Q: What does r2SCAN+rVV10 give for Gd3O4 (C2/m)?
A: The ρ is 8.18 g/cm³, the energy relative to the most stable decomposition products is 36 meV/atom and the crystal binding energy relative to isolated atoms is 7.02 eV/atom.

Q: What does DFT (r2SCAN) give for MoCoPt2 (Pmma)?
A: The ρ is 15.80 g/cm³, the energy relative to the most stable decomposition products is 73 meV/atom, the crystal binding energy relative to isolated atoms is 5.65 eV/atom and the density of states at the Fermi level is 0.71 per eV per atom.

Q: What does r2SCAN+rVV10 give for ScC3Bi4 (P3)?
A: The ρ is 8.17 g/cm³, the energy relative to the most stable decomposition products is 44 meV/atom, the crystal binding energy relative to isolated atoms is 4.86 eV/atom and the density of states at the Fermi level is 0.21 per eV per atom.

Task: estimate the DFT (r2SCAN) result for Zn2Au2O3 (C2/m).
Answer: ρ 10.15 g/cm³, energy relative to the most stable decomposition products 82 meV/atom, crystal binding energy relative to isolated atoms 3.52 eV/atom and density of states at the Fermi level 0.07 per eV per atom

Task: estimate the DFT (r2SCAN) result for Sr2ZnI6 (Pc).
Answer: ρ 4.11 g/cm³, energy relative to the most stable decomposition products 21 meV/atom and crystal binding energy relative to isolated atoms 2.92 eV/atom

Task: estimate the r2SCAN+U result for FeV(BO3)2 (R-3).
Answer: ρ 4.14 g/cm³ and energy relative to the most stable decomposition products 0 meV/atom

Q: What does r2SCAN+rVV10 give for CuSb2 (Pnnm)?
A: The ρ is 7.47 g/cm³, the crystal binding energy relative to isolated atoms is 3.16 eV/atom and the density of states at the Fermi level is 0.416 per eV per atom.

Q: What does DFT (r2SCAN) give for Cu3GaO6 (P2/m)?
A: The ρ is 5.93 g/cm³, the energy relative to the most stable decomposition products is 80 meV/atom, the crystal binding energy relative to isolated atoms is 4.07 eV/atom and the density of states at the Fermi level is 0.22 per eV per atom.

Task: estimate the DFT (r2SCAN) result for L12 Ni3Sn (Pm-3m).
Answer: ρ 9.76 g/cm³, energy relative to the most stable decomposition products 6 meV/atom, crystal binding energy relative to isolated atoms 4.43 eV/atom and density of states at the Fermi level 0.53 per eV per atom

Q: What does DFT (r2SCAN) give for Ca2NiAg (P4/mmm)?
A: The ρ is 4.56 g/cm³, the energy relative to the most stable decomposition products is 163 meV/atom, the crystal binding energy relative to isolated atoms is 2.97 eV/atom and the density of states at the Fermi level is 0.59 per eV per atom.

Q: What does r2SCAN+U+rVV10 give for CrC3O6 (R-3)?
A: The ρ is 2.04 g/cm³ and the energy relative to the most stable decomposition products is 99 meV/atom.

Q: What does DFT (r2SCAN) give for CrNi2Ir (P4/nmm)?
A: The ρ is 12.57 g/cm³, the energy relative to the most stable decomposition products is 61 meV/atom, the crystal binding energy relative to isolated atoms is 5.04 eV/atom and the density of states at the Fermi level is 0.94 per eV per atom.